Calculated properties

Task: estimate the r2SCAN result for Ga5AsNSb3 (space group Cm).
Answer: DOS within ~0.4 eV of E<sub>F</sub> 0.081 states/eV per atom

Task: estimate the r2SCAN result for a Si-for-Sn substitution (11-fold site) in Sc<sub>2</sub>Rh<sub>3</sub>Sn<sub>2</sub> (space group R3m) (1 out of 8).
Answer: DOS within ~0.4 eV of E<sub>F</sub> 0.401 states/eV per atom